Simulation summary

HgInAlTe4 (I-4, tetragonal) by GGA-PBEsol → ΔEf -0.3 eV atom⁻¹
indium(III) oxide (Pnma, orthorhombic) by r2SCAN+D3(BJ)-ATM (remark: doubtful: it includes the strain energy of another functional's geometry) → ΔEf -1.7 eV atom⁻¹ [lab value: In2O3 (Ia-3): formation enthalpy -221.5 kcal/mol (298 K)]
GaAl3 (Cmmm, orthorhombic) by SCAN+rVV10 → ΔEf 0.0 eV atom⁻¹
Ti3Nb3Au2 (R32, rhombohedral) by r2SCAN+rVV10 → ΔEf -0.3 eV atom⁻¹